Computed values

HSE06 predicts that a neutral Ba vacancy (next to 3 Ag) in Ba8AuAg3 [R-3m] (24-atom cell) has a near-Fermi-level density of states (DOS, window half-width ≈ 0.4 eV) of 0.932 states/eV per atom. vdW-DF2 gives calcium-site hafnium (Hf_Ca) in CaGe2Rh2 [I4/mmm, #139] (1 in 5) a near-Fermi-level density of states (DOS, window half-width ≈ 0.4 eV) of 0.521 states/eV per atom. r²SCAN gives neutral hydrogen at an interstitial site (H_i) in AsPd3 [P1, #1] (32-atom cell) a near-Fermi-level density of states (DOS, window half-width ≈ 0.4 eV) of 0.376 states/eV per atom. LDA predicts that a neutral N interstitial in AuCu14Zn [Amm2] (48-atom cell) has a near-Fermi-level density of states (DOS, window half-width ≈ 0.4 eV) of 0.283 states/eV per atom. HISS predicts that IN2Sr2 [C2/c, #15] has a near-Fermi-level density of states (DOS, window half-width ≈ 0.4 eV) of 0.149 states/eV per atom. r²SCAN predicts that InOPZn [Pmc21, #26] has a near-Fermi-level density of states (DOS, window half-width ≈ 0.4 eV) of 0.076 states/eV per atom. PBEsol gives neutral antisite vanadium on the aluminum sublattice in AlNV2 [R-3m, #166] (28-atom cell) a near-Fermi-level density of states (DOS, window half-width ≈ 0.4 eV) of 0.837 states/eV per atom. HSE06 gives manganese-site molybdenum (Mo_Mn) in AlGaMn [Amm2, #38] (1 in 12) a near-Fermi-level density of states (DOS, window half-width ≈ 0.4 eV) of 0.327 states/eV per atom, a spin polarization near the Fermi level of -10.90 %, a total spin magnetic moment of the cell of 34.66 μB and a largest single-site spin moment (m_max) of 3.765 μB. r²SCAN gives neutral antisite molybdenum on the niobium sublattice (Mo_Nb) in Mo6NbW [P4/mmm, #123] (32-atom cell) a near-Fermi-level density of states (DOS, window half-width ≈ 0.4 eV) of 0.504 states/eV per atom. PBEsol gives osmium-site iron (Fe_Os) in dipotassium hexabromoosmate (K2OsBr6) [I4/m, #87] (1 in 4) a near-Fermi-level density of states (DOS, window half-width ≈ 0.4 eV) of 0.426 states/eV per atom, a spin polarization near the Fermi level of -60.04 %, a total spin magnetic moment of the cell of 11.99 μB and a largest single-site spin moment (m_max) of 3.813 μB. PBEsol predicts that a neutral vacancy on the iridium sublattice (v_Ir) (site 2 of 4) in Ir9NiV2 [P4/mmm, #123] (48-atom cell) has a near-Fermi-level density of states (DOS, window half-width ≈ 0.4 eV) of 0.912 states/eV per atom. r²SCAN gives Mo substituting for Nb (site 1 of 2) in Nb3S4 [P-3m1] (1 in 12) a near-Fermi-level density of states (DOS, window half-width ≈ 0.4 eV) of 0.322 states/eV per atom. MS0 predicts that MgGa6Al [P4/mmm] has a near-Fermi-level density of states (DOS, window half-width ≈ 0.4 eV) of 0.358 states/eV per atom. HSE06 gives Ta2Nb2Mn [I4/mmm] a near-Fermi-level density of states (DOS, window half-width ≈ 0.4 eV) of 0.706 states/eV per atom. r²SCAN predicts that a neutral vacancy on the nitrogen sublattice (V_N) in HfNSnZr [P-6m2, #187] (32-atom cell) has a near-Fermi-level density of states (DOS, window half-width ≈ 0.4 eV) of 0.432 states/eV per atom. LDA predicts that Ti4C3Bi [P63/mmc] has a near-Fermi-level density of states (DOS, window half-width ≈ 0.4 eV) of 0.493 states/eV per atom. LDA gives copper-site zinc (Zn_Cu) (site 3 of 6) in AgCu2 [Cm, #8] (1 in 24) a near-Fermi-level density of states (DOS, window half-width ≈ 0.4 eV) of 0.290 states/eV per atom. r2SCAN+D3(BJ) predicts that Se substituting for Te (site 1 of 3) in Hf2TiTe6 [P-3m1] (1 in 24) has a near-Fermi-level density of states (DOS, window half-width ≈ 0.4 eV) of 0.300 states/eV per atom. r2SCAN+SOC predicts that ruthenium-site indium (In_Ru) in marcasite-type ruthenium dinitride (1 in 8) has a near-Fermi-level density of states (DOS, window half-width ≈ 0.4 eV) of 0.319 states/eV per atom. HSE06 gives neutral antisite ruthenium on the bismuth sublattice (Ru_Bi) in Bi2RuZr6 [P31m, #157] (27-atom cell) a near-Fermi-level density of states (DOS, window half-width ≈ 0.4 eV) of 0.728 states/eV per atom. optB88-vdW predicts that iridium-site tin (Sn_Ir) in A15 Cr3Ir (12.5% Sn) has a near-Fermi-level density of states (DOS, window half-width ≈ 0.4 eV) of 1.310 states/eV per atom. HSE06 gives a neutral vacancy on the scandium sublattice (V_Sc) (13-fold site) in Sc8Se [P-62m, #189] (27-atom cell) a near-Fermi-level density of states (DOS, window half-width ≈ 0.4 eV) of 0.719 states/eV per atom. r2SCAN+D3(BJ) gives Zr2NbSnS6Te2 [Cm] a near-Fermi-level density of states (DOS, window half-width ≈ 0.4 eV) of 0.251 states/eV per atom and a formation energy referenced to the P3m1 phases of ZrSnS3Te and ZrNbS3Te of -3.290 meV atom⁻¹. r²SCAN gives neutral antisite scandium on the zinc sublattice (Sc_Zn) (next to 8 Sc, 3 Si and 3 Zn) in Sc4SiZn3 [R-3m, #166] (32-atom cell) a near-Fermi-level density of states (DOS, window half-width ≈ 0.4 eV) of 0.763 states/eV per atom.